Computed values

- Sr7CaPd2O12 (R32): r²SCAN+SOC SOC-induced valence-band spin splitting 0.00 meV, spin-orbit-induced spin splitting in the conduction band 0.00 meV
- LaCuZnP2 (P3m1): r²SCAN mean atoms-in-molecules (AIM) charge on La 1.64 e, mean atoms-in-molecules (AIM) charge on Cu 0.24 e, mean atoms-in-molecules (AIM) charge on Zn 0.63 e, mean atoms-in-molecules (AIM) charge on P -1.25 e
- Ca2Sb2S5 (P2_1/c): r²SCAN+SOC SOC-induced valence-band spin splitting 0.00 meV, coefficient α of the SOC-induced valence-band spin splitting 0.00 eV Å, spin-orbit-induced spin splitting in the conduction band 0.00 meV, spin-splitting parameter α of the conduction band 0.00 eV Å
- Sr3Cu2Ga9 (Immm): r²SCAN hyperbolic bandwidth 0.00 eV, ⟨ε_2^inter⟩ (800–2500 nm) 46
- C6H9Cl3O3 (P2_1): r²SCAN+rVV10 m*_h,b 9.9 mₑ, valence-band hole effective mass at an angle of 11° to a 39 mₑ
- Nb5Pt3 (Cmmm): r²SCAN unscreened Drude plasma energy 4.39 eV, lowest unscreened intraband plasma energy over electric-field directions 3.48 eV, lowest bulk plasmon energy 13.11 eV, plasmonic figure of merit −ε′/ε″ at 633 nm 0.20, total solar absorptance of an opaque surface 34 %, daylight transmittance of a 10 nm film 17 %
- Ag3Bi3SnSe8 (R-3m): r²SCAN+rVV10 interband contribution to ε_2 at 0.5 eV 0.00, interband contribution to ε_2 at 0.75 eV 0.17, interband contribution to ε_2 at 1 eV 4.6, interband contribution to ε_2 at 1.25 eV 6.6, interband contribution to ε_2 at 1.5 eV 5.2, interband contribution to ε_2 at 2 eV 16
- KLuBeF6 (P2_1/m): r²SCAN shifted to the HSE06 gap refractive index n at 50° from [100] (λ = 589 nm) 1.45, n(589 nm) at 27° from c 1.45, refractive index n_b at 589 nm 1.46
- CaGa2Se4 (I422): r²SCAN+rVV10 unsigned quadrupole coupling constant (QCC) of Ga 5.84 MHz, highest Ga NQR frequency 3.15 MHz, V_zz(Se) -21.2 ×10²¹ V/m², EFG asymmetry parameter η at the Se site 0.39
- Li2HgSI2 (Cmc21): r²SCAN+rVV10 average atomic basin volume of lithium from Bader analysis 4.0 Å³, average atomic basin volume of mercury from Bader analysis 26.1 Å³, average atomic basin volume of sulfur from Bader analysis 32.2 Å³, average atomic basin volume of iodine from Bader analysis 54.5 Å³
- K3Ag2Zr4F23 (P21/c): r²SCAN shifted to the HSE06 gap lowest photon energy with direct absorption coefficient α_dir ≥ 1 μm⁻¹ 3.20 eV, theoretical offset of the absorption onset above the band gap 0.05 eV, lowest photon energy with direct absorption coefficient α_dir ≥ 10 μm⁻¹ 4.71 eV, direct absorption coefficient at 589 nm 0.00 per μm, theoretical maximum power conversion efficiency of a 0.5 μm thick solar cell from direct absorption 1.2 %
- NpIr2 (Fd-3m): r²SCAN interband contribution to ε_2 at 0.5 eV 96, interband contribution to ε_2 at 0.75 eV 73, interband contribution to ε_2 at 1 eV 53, interband contribution to ε_2 at 1.25 eV 46, interband contribution to ε_2 at 1.5 eV 38, interband contribution to ε_2 at 2 eV 33
- Mg3Rh3CuGa2 (P-62m): r²SCAN Ga 4p orbital occupancy per atom 2.5, Ga 4p-band center vs. E_F (occupied states) -3.55 eV
- CrV(PO4)2F2 (P-1): r²SCAN+U unsigned quadrupole coupling constant (QCC) of V 10.3 MHz, highest V NQR frequency 2.19 MHz, V_zz(P) -4.07 ×10²¹ V/m², EFG asymmetry parameter η at the P site 0.63, V_zz(F) 12.5 ×10²¹ V/m², EFG asymmetry parameter η at the F site 0.28
- La3CuSiSe7 (P6_3): r²SCAN+rVV10 energy separation ΔE to the next valence band 0.00 eV
- Hf2AgAu3 (P4mm): r²SCAN density of states at the Fermi energy including spin-orbit interaction 0.30 per eV per atom